{"compound": "single Cr atom on freestanding GaSe monolayer with one Se vacancy in the top Se layer", "method": "r2SCAN+rVV10", "remark": "not checked against measurements; the highest hop lies on one face, not in the crossing; leaving the opening costs more", "barrier to pass through the sheet from its deepest site [eV]": 2.14}
{"compound": "single Co atom on freestanding GaSe monolayer with one Se vacancy in the top Se layer", "method": "r2SCAN+rVV10", "remark": "not checked against measurements; leaving the opening costs more", "barrier to pass through the sheet from its deepest site [eV]": 2.76}
{"compound": "single niobium adatom on suspended monolayer WSe2 (1H polytype) without defects", "method": "rev-vdW-DF2 on r2SCAN+rVV10 geometries", "remark": "not checked against measurements; assumes that the spin changes freely; a lower state that displaces an atom of the sheet isn't counted", "barrier to pass through the sheet from its deepest site [eV]": 1.07}
{"compound": "single Hf atom on freestanding pristine monolayer GaS", "method": "rev-vdW-DF2 on r2SCAN+rVV10 geometries", "remark": "not checked against measurements; the highest hop lies on one face, not in the crossing; a lower state that displaces an atom of the sheet isn't counted", "barrier to pass through the sheet from its deepest site [eV]": 1.91}
{"compound": "one Y atom on free-standing monolayer 1H-TaS2 with one Ta vacancy", "method": "r2SCAN+rVV10 on rev-vdW-DF2 geometries", "remark": "not checked against measurements; leaving the opening costs more; noisy, as this method makes the sheet falsely magnetic", "barrier to pass through the sheet from its deepest site [eV]": 2.01}
{"compound": "Cr adatom on free-standing O-doped 1H-MoTe2 monolayer (one upper-face Te replaced by O)", "method": "RPBE on r2SCAN+rVV10 geometries", "remark": "not checked against measurements; assumes that the spin changes freely", "barrier to pass through the sheet from its deepest site [eV]": 1.48}
{"compound": "single Ir atom on suspended graphene with a one-ring pore (six C atoms removed) and O substituted at its 6 rim sites", "method": "r2SCAN+rVV10", "remark": "not checked against measurements; assumes that the spin changes freely; a lower state that displaces an atom of the sheet isn't counted", "barrier to pass through the sheet from its deepest site [eV]": 1.90}
{"compound": "one V atom on free-standing pristine monolayer GaSe", "method": "r2SCAN+rVV10", "remark": "not checked against measurements; the highest hop lies on one face, not in the crossing", "barrier to pass through the sheet from its deepest site [eV]": 1.55}